Relaxed structures from a DFT study of one N2 molecule in amorphous LaAlO3

They can include metastable forms, forms that only their symmetry keeps from distorting, and reference structures, such as a clean host or a free molecule. Many lattices were held, and may come from another functional. Learned potentials proposed many of the starting structures, and made any amorphous part.

A cell of the film (21 Al, 21 La and 63 O atoms), relaxed in r2SCAN+rVV10:
105
Lattice="11.9052 0.3517 0.0342 0.347 11.219 -0.4251 0.0254 -0.4114 11.3609" pbc="T T T"
O 12.145 8.503 -0.257
O 6.991 8.951 -0.118
O 9.203 7.195 -0.009
Al 7.486 3.155 0.112
La 6.232 6.379 0.144
O 2.856 9.759 0.05
La 2.337 7.339 0.354
O 1.678 1.3 0.521
La 1.089 3.653 0.502
Al 8.44 8.544 0.814
O 7.681 4.669 0.944
O 11.388 5.554 0.861
La 5.018 10.047 0.961
O 3.751 3.242 1.055
O 9.284 10.043 1.106
Al 3.251 1.544 1.215
O 7.279 2.267 1.611
O 4.511 7.8 1.725
O 10.355 1.043 1.786
O 2.355 5.287 1.828
La 9.493 5.935 1.946
O 7.695 7.571 2.143
La 11.651 9.876 2.17
O 5.539 4.862 2.358
Al 3.804 4.476 2.538
Al 6.918 3.76 2.598
O 3.553 0.748 2.691
O 0.332 2.976 2.787
O 1.828 8.06 2.803
O 10.839 7.732 2.938
Al 11.134 1.986 3.017
O 6.241 11.132 2.975
La 8.126 0.551 3.143
Al 3.503 7.714 3.206
La 0.773 5.894 3.521
O 8.071 4.718 3.619
Al 4.842 1.455 3.753
O 3.758 3.136 3.777
O 0.151 0.394 3.867
O 3.691 6.045 3.891
O 10.1 10.429 3.859
O 6.352 2.586 3.991
La 6.218 6.733 3.984
O 9.718 2.389 4.085
O 4.305 8.699 4.398
La 1.774 1.881 4.657
Al 9.239 3.961 4.739
La 9.713 8.421 4.886
O 7.41 8.376 5.003
O 10.546 5.082 5.062
O 1.457 4.383 5.196
O 4.271 0.891 5.355
La 5.94 10.092 5.355
O 0.398 7.415 5.51
Al 6.9 2.563 5.681
La 3.805 4.604 5.894
O 7.43 0.918 6.025
La 10.376 0.752 6.12
O 8.201 3.66 6.127
Al 11.873 4.514 6.174
La 2.065 9.09 6.163
O 5.82 6.05 6.267
O 11.837 2.788 6.43
O 0.789 -0.178 6.729
O 9.702 10.033 6.678
O 5.6 2.901 6.821
Al 4.36 1.67 6.938
O 2.804 2.423 6.925
Al 11.794 7.214 7.127
O 4.193 9.261 7.137
O 10.001 7.392 7.27
O 11.946 5.547 7.576
La 8.088 5.728 7.565
O 3.286 5.53 7.884
Al 9.325 8.914 7.95
O 4.983 0.473 8.071
La 4.968 7.136 8.234
O 0.752 7.986 8.163
O 7.638 8.457 8.237
O 9.743 1.592 8.25
La 1.17 1.594 8.352
La 7.352 1.351 8.498
Al 4.399 10.424 8.484
O 2.798 10.95 8.907
O 9.41 4.536 8.98
O 6.666 5.994 9.25
Al 9.992 2.946 9.347
O 10.218 9.142 9.425
Al 3.059 4.814 9.472
Al 11.958 9.041 9.647
Al 7.038 9.322 9.647
O 5.286 9.379 9.57
O 7.858 10.869 9.573
O 3.294 3.065 9.717
O 11.636 3.06 9.918
O 0.423 10.341 10.049
La 11.099 5.97 10.057
O 1.543 5.148 10.284
O 6.152 2.742 10.368
O 4.131 5.946 10.394
O 8.862 2.236 10.539
Al 2.097 10.63 10.508
Al 4.505 2.345 10.772
La 9.669 0.019 11.067
O 4.393 0.627 11.299

A cell of the film with one added N2 (21 Al, 21 La, 2 N and 63 O atoms), relaxed in r2SCAN+rVV10:
107
Lattice="12.098 -0.072 0.1081 -0.0784 11.0213 -0.0475 0.1038 -0.0461 11.2442" pbc="T T T"
O 2.425 10.668 0.104
La 1.321 6.001 0.185
La 2.518 2.119 0.422
O 3.46 4.622 0.404
O 0.656 3.727 0.477
O 6.447 8.889 0.452
N 9.921 2.916 0.557
O 8.052 5.273 0.861
La 9.531 7.179 0.917
O 6.39 2.13 1.117
Al 4.579 5.799 1.106
O 8.631 0.014 1.227
La 0.25 10.13 1.377
La 4.081 9.593 1.508
Al 7.358 9.741 1.671
O 3.511 7.017 1.771
O 3.907 1.095 2.26
O 1.04 1.511 2.277
Al 5.608 1.312 2.439
La 7.483 3.719 2.417
O 11.333 8.04 2.445
O 6.083 10.657 2.449
La 11.771 3.231 2.524
O 5.519 5.225 2.467
O 0.721 5.513 2.63
O 8.088 8.478 2.647
Al 9.27 0.625 2.884
O 2.19 9.762 2.929
O 10.677 10.764 2.937
O 10.113 5.646 2.99
O 9.448 2.353 3.147
Al 11.638 6.576 3.314
La 2.87 5.442 3.682
O 6.241 2.061 3.897
La 6.486 6.975 3.892
O 4.692 8.781 3.904
La 2.301 0.97 4.219
Al 2.972 8.789 4.163
O 8.371 0.012 4.279
O 2.75 3.286 4.509
O 1.96 7.419 4.48
La 9.83 9.134 4.456
O 7.843 4.514 4.572
Al 9.337 5.434 4.568
O 11.61 7.079 5.048
O 8.802 7.01 5.097
La 5.967 10.603 5.083
O 4.684 5.689 5.152
O 10.607 4.495 5.422
La 4.964 3.236 5.545
Al 0.83 8.384 5.559
O 4.273 0.987 5.694
La 8.863 2.47 5.734
O 2.379 9.544 5.662
O 11.777 9.645 5.728
O 0.645 1.365 5.998
O 6.335 7.633 6.08
Al 11.554 5.753 6.227
O 1.138 5.325 6.356
Al 5.117 6.522 6.628
O 9.925 0.55 6.718
Al 11.662 0.077 6.76
O 4.653 9.653 7.029
O 6.849 2.521 7.098
O 1.21 7.88 7.245
Al 3.057 8.874 7.185
O 7.312 10.35 7.166
La 1.267 3.148 7.277
O 3.601 7.094 7.336
O 3.562 3.204 7.5
O 8.748 4.455 7.503
Al 1.986 6.33 7.545
La 8.259 7.11 7.496
O 5.902 5.25 7.584
O 10.917 6.301 7.753
O 9.607 8.949 7.768
Al 8.936 10.567 7.849
Al 7.14 4.034 7.925
Al 6.01 9.64 8.119
La 3.727 0.823 8.223
O 11.774 10.784 8.437
O 2.494 9.766 8.576
O 11.417 2.653 8.77
O 6.394 8.11 8.85
O 2.013 5.414 9.021
La 11.546 8.367 9.081
La 10.374 4.679 9.291
O 5.494 10.796 9.322
O 1.706 1.69 9.362
La 4.246 4.421 9.353
Al 12.078 1.177 9.546
O 8.857 0.172 9.564
O 6.942 3.947 9.696
O 8.532 6.344 9.758
O 4.509 2.248 9.984
La 6.749 1.483 10.183
Al 2.553 9.268 10.218
Al 5.718 7.978 10.434
Al 7.333 5.427 10.605
O 4.036 8.396 10.559
O 1.153 8.348 10.717
O 11.283 6.208 10.772
O 5.74 6.212 10.915
Al 9.732 10.75 10.938
O 10.273 9.102 11.025
O 11.344 0.636 11.082
N 9.195 2.641 11.092

A cell of the film with one added N2 (21 Al, 21 La, 2 N and 63 O atoms), relaxed in r2SCAN+rVV10:
107
Lattice="12.098 -0.072 0.1081 -0.0784 11.0213 -0.0475 0.1038 -0.0461 11.2442" pbc="T T T"
O 2.66 10.621 0.057
O 8.657 4.775 0.218
La 1.322 6.084 0.16
La 2.787 1.993 0.469
O 3.391 4.551 0.516
O 6.422 9.015 0.467
La 9.488 7.285 0.866
Al 4.612 5.737 1.08
O 8.615 0.024 1.181
O 6.409 2.153 1.197
La 0.326 10.061 1.332
La 4.202 9.484 1.495
Al 7.376 9.77 1.688
La 11.538 3.013 1.789
O 3.579 6.922 1.876
O 1.114 1.616 2.113
La 7.641 3.838 2.197
O 5.772 5.253 2.297
O 4.012 1.131 2.394
O 0.597 5.414 2.451
O 11.339 8.022 2.498
O 6.136 10.653 2.545
Al 5.73 1.332 2.568
O 8.118 8.492 2.626
Al 9.329 0.597 2.755
O 10.768 10.805 2.844
O 9.432 2.337 2.889
O 2.187 9.753 2.873
O 9.979 5.65 3.038
Al 11.572 6.479 3.289
La 2.699 5.317 3.649
La 6.436 6.939 3.881
O 4.638 8.75 3.891
O 6.464 2.058 3.998
Al 2.905 8.704 4.083
O 8.489 0.045 4.216
La 2.355 0.953 4.216
N 0.139 3.274 4.372
O 7.7 4.626 4.426
O 1.842 7.353 4.368
La 9.881 9.11 4.394
O 2.849 3.229 4.626
Al 9.188 5.516 4.629
N 11.507 2.472 4.909
O 4.611 5.661 5.048
O 11.531 6.983 5.056
O 8.718 7.125 5.15
La 5.911 10.453 5.093
La 8.709 2.195 5.399
Al 0.777 8.305 5.531
O 4.347 0.947 5.638
La 5.038 3.249 5.563
O 2.352 9.438 5.603
O 10.176 4.623 5.771
O 11.74 9.58 5.809
O 6.252 7.617 6.056
O 0.96 1.114 6.266
O 0.976 5.277 6.377
Al 11.372 5.768 6.371
Al 5.055 6.469 6.56
O 9.975 0.521 6.709
Al 11.71 0.019 6.876
O 7.168 2.69 7.033
O 4.601 9.656 7.008
Al 3.029 8.813 7.14
O 3.535 7.035 7.245
O 1.169 7.835 7.212
O 7.322 10.317 7.167
La 1.351 3.131 7.299
O 3.648 3.133 7.528
O 5.798 5.157 7.487
Al 1.92 6.286 7.51
La 8.223 7.283 7.585
O 10.863 6.349 7.922
Al 8.945 10.622 7.876
Al 7.101 4.095 8.021
O 9.621 9.01 7.953
Al 5.952 9.659 8.112
La 3.641 0.775 8.238
O 11.467 2.68 8.626
O 8.388 5.109 8.606
O 2.503 9.636 8.591
O 11.731 10.832 8.594
O 6.277 8.103 8.742
O 1.992 5.396 8.994
La 11.629 8.397 9.123
O 5.475 10.869 9.252
La 4.24 4.393 9.404
O 1.707 1.719 9.482
O 8.852 0.267 9.572
Al 12.065 1.305 9.587
La 10.618 4.615 9.601
O 6.657 3.796 9.718
O 4.48 2.173 10.021
Al 2.776 9.155 10.223
La 6.752 1.465 10.258
Al 7.513 5.339 10.334
O 7.945 7.074 10.376
Al 6.092 7.791 10.456
O 4.242 8.257 10.595
O 11.286 6.523 10.736
O 1.321 8.351 10.806
O 5.758 6.004 10.88
Al 9.771 10.886 10.928
O 0.232 4.002 11.127
O 10.488 9.306 11.123
O 11.202 1.027 11.152

A cell of the film with one added N2 (21 Al, 21 La, 2 N and 63 O atoms), relaxed in r2SCAN+rVV10:
107
Lattice="12.098 -0.072 0.1081 -0.0784 11.0213 -0.0475 0.1038 -0.0461 11.2442" pbc="T T T"
O 0.088 3.974 0.14
La 1.28 6.105 0.33
O 8.604 4.893 0.388
La 2.301 2.157 0.47
O 3.354 4.777 0.638
O 6.42 9.209 0.575
O 8.603 0.023 1.045
La 9.503 7.267 0.993
Al 4.484 6.152 1.051
La 0.273 9.995 1.227
O 6.322 1.96 1.437
La 4.201 9.82 1.384
O 3.292 7.151 1.958
Al 7.377 9.896 1.957
O 3.648 1.109 2.109
La 7.316 3.826 2.239
La 11.435 3.372 2.326
O 5.604 5.623 2.272
O 1.024 1.868 2.389
O 11.543 7.96 2.491
Al 9.385 0.607 2.586
O 0.873 5.251 2.618
O 8.033 8.302 2.579
O 5.945 10.799 2.639
O 9.365 2.338 2.664
O 2.171 9.68 2.717
Al 5.21 1.474 2.822
O 10.815 10.796 2.777
O 10.377 5.654 3.131
O 5.18 3.18 3.42
La 3.162 4.793 3.46
Al 12.054 6.538 3.477
Al 2.914 8.266 3.542
O 8.292 10.607 3.577
O 4.67 8.546 3.722
La 6.552 6.881 3.936
La 2.206 0.794 4.109
O 1.627 7.212 4.127
N 7.487 2.165 4.323
O 7.84 4.807 4.287
La 9.969 9.043 4.289
Al 9.391 5.564 4.592
O 4.702 0.928 4.663
O 2.717 3.076 4.979
La 5.91 10.095 4.969
N 7.594 1.384 5.119
O 4.63 5.45 5.168
O 11.532 7.019 5.188
O 8.809 7.117 5.234
O 2.515 9.172 5.404
Al 0.902 8.267 5.458
O 11.931 9.613 5.565
La 5.095 3.094 5.74
O 10.388 4.617 5.758
O 0.495 1.37 5.898
O 6.188 7.561 6.144
O 1.028 5.245 6.548
Al 11.484 5.834 6.503
O 9.953 0.289 6.594
Al 5.039 6.354 6.614
Al 11.721 -0.061 6.678
La 9.637 2.593 6.7
Al 3.177 8.827 7.004
O 4.608 9.896 7
La 1.497 3.068 7.061
O 7.353 10.146 7.118
O 3.555 7.051 7.233
O 1.069 7.762 7.169
O 7.433 2.759 7.303
Al 1.962 6.321 7.615
La 8.172 7.272 7.639
O 3.754 2.837 7.659
O 5.754 5.098 7.651
Al 8.928 10.472 7.826
O 9.682 8.912 7.957
O 10.834 6.204 8.064
Al 5.965 9.741 8.12
Al 7.063 4.105 8.279
O 11.892 10.796 8.363
O 11.142 2.586 8.47
O 2.563 9.431 8.527
La 3.528 0.679 8.757
O 8.37 5.129 8.784
O 6.259 8.205 8.816
O 2.105 5.491 9.135
La 11.634 8.296 9.123
O 5.562 10.924 9.325
Al 11.958 1.243 9.414
O 1.526 1.904 9.359
O 8.888 0.238 9.46
La 4.213 4.341 9.582
La 10.621 4.57 9.882
O 6.631 3.805 9.971
Al 2.75 9.039 10.195
O 4.359 2.174 10.363
Al 7.475 5.446 10.487
O 7.94 7.177 10.475
La 6.775 1.411 10.55
Al 6.175 7.94 10.553
O 4.247 8.275 10.715
O 11.296 6.471 10.812
O 1.293 8.306 10.797
Al 9.752 10.794 10.848
O 5.725 6.135 10.886
O 11.261 0.831 10.982
O 2.647 10.665 10.98
O 10.474 9.213 11.091
